Relaxed structures from a DFT study of C on P's site next to P on In's site in InP (F-43m)

They can include metastable forms, forms that only their symmetry keeps from distorting, and reference structures, such as a clean host or a free molecule. Many lattices were held, and may come from another functional. Learned potentials proposed many of the starting structures, and made any amorphous part.

A supercell with the defect (1 C, 107 In and 108 P atoms, charge -1), relaxed in r2SCAN:
216
Lattice="0 0 17.7201 0 17.7203 0 -17.7203 0 0" pbc="T T T"
In -5.887 -0.001 0.002
In -14.82 2.913 0.036
In -11.827 5.897 0.001
In 0.001 5.887 0.002
In -5.896 11.827 0.001
In -2.913 14.82 0.035
P -16.41 1.383 1.311
P -1.384 16.413 1.308
P -4.375 1.478 1.431
P -1.478 4.374 1.431
P -10.344 1.476 1.474
P -13.306 4.415 1.47
P -7.376 4.422 1.469
P -16.246 7.377 1.475
P -10.34 7.38 1.472
P -4.421 7.376 1.469
P -13.3 10.346 1.47
P -7.38 10.34 1.472
P -1.476 10.344 1.473
P -16.26 13.325 1.461
P -10.345 13.3 1.471
P -4.415 13.306 1.469
P -7.377 16.246 1.475
P -13.325 16.259 1.461
In -8.859 0.004 2.945
In -14.855 0.05 2.866
In -17.684 2.913 2.901
In -5.868 2.943 2.914
In -8.856 5.9 2.945
In -2.943 5.867 2.914
In -11.821 8.866 2.944
In -5.9 8.856 2.945
In -0.004 8.859 2.945
In -14.789 11.839 2.932
In -8.865 11.821 2.944
In -11.839 14.789 2.932
In -0.05 14.857 2.863
In -2.914 17.685 2.9
In -11.828 2.95 2.953
In -14.768 5.896 2.952
In -2.949 11.828 2.953
In -5.896 14.768 2.952
P -13.321 1.467 4.399
P -7.362 1.481 4.407
P -1.475 1.475 4.402
P -16.25 4.416 4.415
P -10.336 4.426 4.426
P -4.422 4.422 4.42
P -13.293 7.384 4.427
P -7.38 7.381 4.427
P -1.481 7.362 4.407
P -16.25 10.346 4.42
P -10.34 10.341 4.426
P -4.425 10.337 4.426
P -13.301 13.301 4.42
P -7.384 13.293 4.427
P -1.466 13.323 4.397
P -10.345 16.25 4.42
P -16.26 16.26 4.395
P -4.415 16.251 4.414
In -11.831 0.013 5.89
In -5.896 -0.001 5.893
In -0.006 0.006 5.885
In -14.767 2.949 5.893
In -8.85 2.946 5.896
In -2.939 2.939 5.889
In -11.816 5.903 5.905
In -5.898 5.898 5.899
In 0.001 5.897 5.894
In -2.946 8.85 5.895
In -14.777 8.866 5.899
In -8.861 8.861 5.901
In -11.824 11.824 5.896
In -5.903 11.816 5.904
In -0.012 11.831 5.889
In -14.789 14.789 5.882
In -8.865 14.777 5.899
In -2.949 14.767 5.892
P -16.247 1.476 7.376
P -10.335 1.475 7.385
P -4.425 1.477 7.379
P -13.294 4.425 7.384
P -7.378 4.424 7.384
P -1.477 4.426 7.379
P -16.249 7.38 7.381
P -10.337 7.382 7.383
P -4.424 7.378 7.384
P -13.295 10.34 7.38
P -7.382 10.337 7.383
P -1.475 10.336 7.384
P -16.25 13.3 7.375
P -10.34 13.295 7.38
P -4.425 13.295 7.383
P -7.379 16.249 7.38
P -1.476 16.247 7.376
P -13.301 16.25 7.375
In -14.776 0.004 8.862
In -8.847 0.006 8.873
In -2.945 0.004 8.859
In -11.825 2.946 8.871
In -5.898 2.947 8.866
In -0.004 2.945 8.859
In -14.776 5.9 8.865
In -8.86 5.901 8.86
In -2.947 5.898 8.866
In -0.006 8.847 8.873
In -11.819 8.861 8.859
In -5.901 8.86 8.86
In -14.777 11.821 8.854
In -8.861 11.819 8.859
In -2.946 11.825 8.87
In -11.821 14.777 8.854
In -5.899 14.776 8.864
In -0.004 14.775 8.862
P -1.475 1.475 10.345
P -16.252 4.421 10.345
P -10.336 4.424 10.342
P -4.423 4.423 10.347
P -13.294 7.38 10.339
P -7.381 7.381 10.339
P -16.249 10.34 10.34
P -10.337 10.337 10.338
P -4.424 10.336 10.342
P -13.293 13.293 10.335
P -7.38 13.294 10.339
P -16.246 16.246 10.344
P -10.34 16.249 10.34
P -4.421 16.251 10.345
P -13.314 1.481 10.359
P -7.356 1.47 10.364
P -1.469 7.356 10.364
P -1.481 13.314 10.358
In -11.826 -0.001 11.823
In 0.001 -0.002 11.834
In -8.855 2.947 11.822
In -2.95 2.95 11.836
In -11.821 5.898 11.822
In -5.903 5.902 11.818
In -14.776 8.855 11.82
In -8.86 8.86 11.819
In -2.947 8.855 11.822
In -11.816 11.815 11.817
In -5.898 11.821 11.822
In 0.001 11.826 11.823
In -14.768 14.768 11.823
In -8.855 14.776 11.819
In -5.862 0.005 11.858
In -14.808 2.942 11.854
In -0.006 5.862 11.859
In -2.942 14.807 11.854
P -16.29 1.477 13.348
P -10.342 1.477 13.295
P -13.3 4.422 13.298
P -7.374 4.423 13.297
P -16.251 7.375 13.299
P -10.336 7.377 13.296
P -4.423 7.374 13.297
P -13.294 10.335 13.294
P -7.377 10.336 13.296
P -1.477 10.342 13.295
P -16.25 13.305 13.304
P -10.336 13.294 13.294
P -4.422 13.3 13.298
P -13.305 16.25 13.304
P -7.376 16.251 13.299
P -1.477 16.289 13.347
P -4.364 1.46 13.357
P -1.461 4.363 13.358
In -8.862 0.004 14.775
In -11.832 2.939 14.781
In -5.884 2.95 14.77
In -14.807 5.866 14.778
In -8.855 5.898 14.774
In -2.95 5.884 14.77
In -11.825 8.849 14.774
In -5.898 8.854 14.774
In -0.004 8.862 14.775
In -14.766 11.827 14.77
In -8.849 11.825 14.774
In -2.939 11.831 14.781
In -17.683 14.818 14.807
In -11.827 14.766 14.77
In -5.868 14.807 14.777
In -14.819 17.683 14.807
In -2.792 0.13 14.93
In -0.131 2.79 14.931
P -13.319 1.474 16.245
P -7.375 1.476 16.245
P -16.29 4.374 16.243
P -10.342 4.426 16.243
P -13.314 7.362 16.239
P -1.476 7.375 16.244
P -16.247 10.344 16.244
P -10.335 10.334 16.244
P -4.426 10.342 16.243
P -7.362 13.313 16.239
P -1.475 13.318 16.245
P -10.344 16.247 16.244
P -4.375 16.289 16.242
C -1.431 1.429 16.293
P -4.364 4.364 16.26
P -7.356 7.356 16.25
P -13.319 13.32 16.253
P -16.408 16.407 16.336
P -0.427 0.427 17.292
In -2.793 2.792 17.591
In -11.835 0.006 17.714
In -8.862 2.945 17.716
In -5.863 5.863 17.715
In -8.846 8.847 17.715
In -14.775 8.859 17.716
In -2.945 8.862 17.716
In -11.829 11.829 17.707
In -0.006 11.835 17.714
In -8.859 14.775 17.716
In -14.853 14.853 17.67
